Simulation summary

Task: estimate the PBEsol result for an Ag$_\text{Pd}$ center in orthorhombic As1 Ga1 Ni1 Pd1 (Pmn2$_1$) (1/8 substitution).
Answer: substitution energy 1.43 eV

Q: What does r2SCAN+SOC give for a Nb$_\text{Ta}$ center in a sheet of S2 Ta1 (biaxially strained in plane by +4%, doped at 1 in 12) (remark: doubtful: it includes the strain energy of another functional's geometry)?
A: The substitution energy is -0.22 eV.

Task: estimate the PBE result for a Sb$_\text{Se}$ center in trigonal Se2 Zr1 (P$\bar{3}$m1) ((0001)-oriented, in-plane biaxial strain of +0.75%, 1 of 18 sites doped) (remark: doubtful: it includes the strain energy of another functional's geometry).
Answer: substitution energy 2.35 eV

Task: estimate the PBEsol result for Hf substituting for Nb in NbMoB4 (P6/mmm) (1 in 4).
Answer: substitution energy -0.77 eV

Task: estimate the PBEsol result for Bi substituting for As in NbSiAs (P4/nmm) (1 in 8).
Answer: substitution energy 1.67 eV

Q: What does PW91 give for Hf substituting for Ti in VTiCN (R3m) (1 in 7) (remark: doubtful: it includes the strain energy of another functional's geometry)?
A: The substitution energy is 0.41 eV.

Task: estimate the r2SCAN result for Ge substituting for Sb in rhombohedral Sb (R-3m) (1 in 32).
Answer: substitution energy 0.27 eV

Task: estimate the PBE result for a Mg$_\text{Mn}$ center (site 2 of 2) in monoclinic Li2 Mn3 Nb1 O8 (C2/m) (1/6 substitution).
Answer: substitution energy -2.27 eV

Task: estimate the rev-vdW-DF2 result for a Pb$_\text{Ta}$ center in monoclinic C3 Ta2 V1 (C2/m) (1/10 substitution) (remark: doubtful: it includes the strain energy of another functional's geometry).
Answer: substitution energy 8.07 eV

Q: What does revPBE give for a Ge$_\text{Ga}$ center (site 1 of 5) in monoclinic Al1 As5 Ga5 P1 (Pm) (1/10 substitution) (remark: doubtful: it includes the strain energy of another functional's geometry)?
A: The substitution energy is 1.13 eV.

Q: What does LDA give for a W$_\text{Ta}$ center in ferroelectric LiTaO$_3$ (R3c) (1/8 substitution) (remark: doubtful: it includes the strain energy of another functional's geometry)?
A: The substitution energy is 3.40 eV.

Task: estimate the r2SCAN+rVV10 result for a Cl$_\text{S}$ center (next to 1 Hf and 2 Zr) in monoclinic Hf1 S4 Zr1 (P2/m) (biaxial ε$_∥$ = +2% in (100) (parent hex. {0001}), 1/16 substitution) (remark: doubtful: it includes the strain energy of another functional's geometry).
Answer: substitution energy -0.17 eV